Simulation summary

PBE gives Ni₂PdSn (Fm3̄m) a density of 10.00 g/cm³, a mean distance to the nearest neighbour of 2.643 Å, a lattice constant a of 6.104 Å and a mean distance from the Pd site to its 8 nearest neighbours of 2.643 Å. PBEsol predicts that CuAu-ordered InGaP₂ has a density of 4.514 g/cm³, a mean distance to the nearest neighbour of 2.418 Å, a lattice constant a of 3.992 Å, a lattice constant c of 5.691 Å and a mean distance from the P site to its 4 nearest neighbours of 2.453 Å. PBE predicts that HfV₂TaN₄ (P3m1) has a density of 10.71 g/cm³, a mean distance to the nearest neighbour of 2.139 Å, a lattice constant a of 2.937 Å, a lattice constant c of 21.48 Å and a mean distance from the V site to its 6 nearest neighbours of 2.115 Å. In experiments on CuSbS2 (chalcostibite, Pnma), the density is 4.95 g/cm³ (natural mineral). PBE gives copper antimony disulfide (C2/m) a density of 5.357 g/cm³, a mean distance to the nearest neighbour of 2.563 Å, a lattice constant a of 6.827 Å, a lattice constant b of 3.768 Å, a lattice constant c of 6.548 Å and a β of the conventional cell of 113.4 °. LDA gives PtPdSi2 (Pmn21) a density of 10.20 g/cm³ and a mean distance to the nearest neighbour of 2.412 Å. PBEsol predicts that TiSi2O6 (C222) has a density of 2.324 g/cm³, a mean distance to the nearest neighbour of 1.650 Å, a lattice constant a of 5.175 Å, a lattice constant b of 9.455 Å, a lattice constant c of 5.842 Å and a mean distance from the Ti site to its 4 nearest neighbours of 1.803 Å. PBE gives SrCdSi₃ (I4mm) a density of 4.368 g/cm³, a mean distance to the nearest neighbour of 2.708 Å, a lattice constant a of 4.639 Å and a mean distance from the Cd site to its 5 nearest neighbours of 2.701 Å. PBE+D3(BJ) gives Sc2Sb2SeTe5 (Cm) a density of 5.947 g/cm³, a mean distance to the nearest neighbour of 2.853 Å, a lattice constant a of 20.02 Å, a lattice constant b of 4.106 Å, a lattice constant c of 7.187 Å and a β of the conventional cell of 96.69 °. PBEsol predicts that GaAl₂N₃ (P3m1) has a density of 4.254 g/cm³, a mean distance to the nearest neighbour of 1.901 Å, a lattice constant a of 3.124 Å, a lattice constant c of 7.652 Å and a mean distance from the N site to its 4 nearest neighbours of 1.913 Å. rev-vdW-DF2 predicts that Ga₂SeTe₂ (R3̄m) has a density of 6.282 g/cm³, a mean distance to the nearest neighbour of 2.756 Å, a lattice constant a of 3.999 Å, a lattice constant c of 27.11 Å and a mean distance from the Ga site to its 6 nearest neighbours of 2.792 Å. Measurements on AlSb (F-43m) find a density of 4.23 g/cm³ (zincblende) and a = 6.136 Å (zincblende, 298 K). LDA predicts that aluminum antimonide (F4̄3m) has a density of 4.288 g/cm³, a mean distance to the nearest neighbour of 2.655 Å, a lattice constant a of 6.130 Å and a mean distance from the Al site to its 4 nearest neighbours of 2.655 Å. PBE predicts that HfZrSi2 (Cmmm) has a density of 7.526 g/cm³, a mean distance to the nearest neighbour of 2.728 Å, a lattice constant a of 3.913 Å, a lattice constant b of 4.816 Å, a lattice constant c of 7.631 Å and a mean distance from the Zr site to its 12 nearest neighbours of 2.975 Å.